crystal & symmetry & theory & remark & net magnetization [μ_B/atom] \\
\hline
rhombohedral GdInSe$_{2}$ & R$\bar{3}$m & HSE06 & - & 1.75 \\
monoclinic Cu$_{2}$Mn$_{2}$TeO$_{6}$ & C2/m & PBEsol & not the ground state & 0.73 \\